First-principles data

## MgCd₅Se₃Te₃ [No. 156], sulfur-on-tellurium substitution (next to 3 Cd and 1 Mg), 1 out of 9
SevenNet-l3i5 (machine-learned potential) results
substitutional energy: -0.5 eV

## rutile SnO2 [P42/mnm], B substituting for Sn, 1 in 8
PBEsol+D3(BJ) results
remark: doubtful: it includes the strain energy of another functional's geometry
substitutional energy: 2.5 eV

## rock-salt SnP [Fm-3m], Bi substituting for Sn, 1 in 16
PET-OMat-S (machine-learned potential) results
substitutional energy: 0.3 eV

## WRuO₄ [No. 113], phosphorus-on-oxygen substitution (next to 2 Ru and 1 W), 1 out of 16
optB86b-vdW results
remark: doubtful: it includes the strain energy of another functional's geometry
substitutional energy: 4.1 eV

## molybdenum mononitride (MoN) [No. 194], bismuth-on-molybdenum substitution (site 2 of 2), 1 out of 16
MACE-MPA-0 (machine-learned potential) results
substitutional energy: 5.1 eV

## Pb3SnSeTe3 [P4/mmm], In substituting for Pb (next to 1 Se and 5 Te), 1 in 12
PET-MAD-S 1.6 (machine-learned potential) results
substitutional energy: 0.3 eV

## iron (Fe) [No. 139], substitutional cobalt, 1 out of 32
PBE results
substitutional energy: 0.2 eV

## GeSb₂STe₃ [No. 160], bismuth-on-antimony substitution (next to 6 Te), 1 out of 8
LDA results
remark: doubtful: it includes the strain energy of another functional's geometry
substitutional energy: -0.2 eV

## tungstenite (tungsten disulfide) [No. 194], vanadium-on-tungsten substitution, 1 out of 8
MACE-MPA-0 (machine-learned potential) results
remark: doubtful: it includes the strain energy of another functional's geometry
substitutional energy: 0.2 eV

## InGaAlBSb₄ [No. 8], lead-on-gallium substitution, 1 out of 4
r2SCAN results
substitutional energy: 1.0 eV

## ordered AlP₀.₅As₀.₅ [No. 8], cadmium-on-aluminum substitution (next to 1 As and 3 P), -3.6% biaxial strain in the (112̄0) plane (cubic {110}), 1 in 18 substituted
r2SCAN results
remark: doubtful: it includes the strain energy of another functional's geometry
substitutional energy: 2.1 eV

## NbMoS₄ [No. 8], bismuth-on-sulfur substitution (site 1 of 4), 1 out of 24
r2SCAN+rVV10 results
substitutional energy: 2.1 eV